First-principles data

compound  space group  method  remark  result
SmNi4Si  Cmmm, No. 65  r2SCAN  4f moments left out  net magnetic moment 0.0 μB per atom
Zr6AlC4  Cmcm, No. 63  r2SCAN  the magnetic order is undecided  largest atomic moment 0.05 μB; magnetisation 0.02 T; size of the spin polarisation at Fermi level 4 %